Simulation summary

At the B3LYP-D4/C-PCM with 12 explicit outer waters level, aqueous [MoOCl2(OH)3]²⁻ (octahedral, doublet) shows an average bond distance r(Mo–Cl) of 2.626 Å, an average molybdenum–oxo bond length of 1.704 Å, a mean Mo–O(hydroxido) bond length of 1.989 Å, a no. of H-bonds donated to outer H₂O of 3 and a number of solute–outer water hydrogen bonds with the solute as acceptor of 11.